DFT results

[DFT (r2SCAN)] orthorhombic Ca₂RhCuGa (110) (Imm2), outermost layer half a layer of Ga, subsurface Ca: surface relaxation Δz of the outer Ga atoms (relative to the slab center, outward positive) = -0.25 Å
[r2SCAN+rVV10] orthorhombic SrLaAgSeS₂ (010) (Cmcm), outermost layer Sr, subsurface 2 S: surface relaxation Δz of the outer Sr atoms (relative to the slab center, outward positive) = -0.48 Å
[DFT (r2SCAN)] tetragonal yttrium platinum borocarbide (101) (I4/mmm), outermost layer half a layer of Y, subsurface Pt: surface relaxation Δz of the outer Y atoms (relative to the slab center, outward positive) = -0.41 Å
[DFT (r2SCAN)] orthorhombic Bi₂OS₂ (150) (Cmc2₁), outermost layer BiS, subsurface Bi: surface relaxation Δz of the outer Bi atoms (relative to the slab center, outward positive) = -0.35 Å, surface relaxation Δz of the outer S atoms (relative to the slab center, outward positive) = -0.05 Å
[r2SCAN+rVV10] tetragonal Sr₄CaTe₅ (112) (I4/mmm), outermost layer half a layer of CaTe, subsurface SrTe: surface relaxation Δz of the outer Te atoms (relative to the slab center, outward positive) = -0.12 Å, surface relaxation Δz of the outer Ca atoms (relative to the slab center, outward positive) = -0.39 Å
[DFT (r2SCAN)] tetragonal MnFeGa (110) (I4mm), outermost layer MnFeGa, subsurface MnFeGa: surface relaxation Δz of the outer Mn atoms (relative to the slab center, outward positive) = 0.09 Å, surface relaxation Δz of the outer Fe atoms (relative to the slab center, outward positive) = -0.22 Å, surface relaxation Δz of the outer Ga atoms (relative to the slab center, outward positive) = 0.30 Å
[DFT (r2SCAN)] monoclinic Ba₂Mn₂As₂O (001) (C2/m), outermost layer Ba, subsurface As: surface relaxation Δz of the outer Ba atoms (relative to the slab center, outward positive) = -0.12 Å
[DFT (r2SCAN)] orthorhombic barium metaniobate (001) (Pmma), outermost layer half a layer of O, subsurface O: surface relaxation Δz of the outer O atoms (relative to the slab center, outward positive) = 0.23 Å
[DFT (r2SCAN)] fcc copper (100), outermost layer Cu, subsurface Cu: surface relaxation Δz of the outer Cu atoms (relative to the slab center, outward positive) = -0.03 Å
[r2SCAN+rVV10] Sb2S3 (C2/m), (001) surface, ending in S over Sb: surface relaxation Δz of the outer S atoms (relative to the slab center, outward positive) = 0.01 Å
[DFT (r2SCAN)] LaCu2Ge2 (I4/mmm), (103) surface, ending in Cu over Ge: surface relaxation Δz of the outer Cu atoms (relative to the slab center, outward positive) = -0.42 Å
[r2SCAN+rVV10] K2PdBr4 (P4/mmm), (110) surface, ending in half a plane of K over Br: surface relaxation Δz of the outer K atoms (relative to the slab center, outward positive) = -0.36 Å